When a Zn–Ga defect pair (Zn_Ga–Ga_Zn) in InGaZnO4 (space group P2/m) (Ga and Zn ordered in rows, charge +1, spin 1/2, about C1 symmetry, nucleus: Ga with 4 O at 1.86 to 1.90 Å, part of the defect, 4.17 Å from the atom with the most spin) is calculated with HSE06 hybrid DFT, the e²qQ/h for ⁶⁹Ga is 11.5 MHz, the asymmetry parameter of the electric-field-gradient (EFG) tensor is 0.45 and the N↑ − N↓ in the atom's Voronoi cell is 0.000 electrons.
When interstitial H next to interstitial N in wurtzite GaN (space group P63mc) (charge +1, spin 1/2, about C1 symmetry, nucleus: Ga with 4 N at 1.89 to 1.99 Å, 2.73 Å from the atom with the most spin) is calculated with HSE06 hybrid DFT, the e²qQ/h for ⁶⁹Ga is 49.9 MHz, the asymmetry parameter of the electric-field-gradient (EFG) tensor is 0.26, the N↑ − N↓ in the atom's Voronoi cell is 0.021 electrons, the PAW-sphere s spin population of the atom is 0.004 electrons, the integrated p spin density inside the atomic PAW sphere is 0.018 electrons and the d-projected spin magnetization within the atom's PAW sphere is 0.008 electrons.
When a N–F defect pair (N_O–F_O) in monoclinic Ga2O3 (charge +1, spin 1/2, on the O site with 3 Ga at a mean 1.91 Å and the O site with 3 Ga at a mean 1.87 Å, about C1 symmetry, nucleus: Ga with 3 O at 1.83 to 1.86 Å and 1 N at 1.90 Å, 1.9 Å from the atom with the most spin) is calculated with HSE06 hybrid DFT, the e²qQ/h for ⁶⁹Ga is 13.8 MHz, the asymmetry parameter of the electric-field-gradient (EFG) tensor is 0.16, the N↑ − N↓ in the atom's Voronoi cell is -0.002 electrons, the PAW-sphere s spin population of the atom is -0.007 electrons, the integrated p spin density inside the atomic PAW sphere is -0.010 electrons and the d-projected spin magnetization within the atom's PAW sphere is 0.009 electrons.